Simulation summary

TiZrHf₂O₈ in P1; r²SCAN (remark: doubtful: it includes the strain energy of another functional's geometry); enthalpy of formation: -3.73 eV per atom
ordered SnS₁.₅Se₀.₅ in Cm, Cm chemical order, 42% hetero-pairs; LDA; energy per atom referenced to the Cm-ordered phase with 38% unlike pairs: -0.757 meV atom⁻¹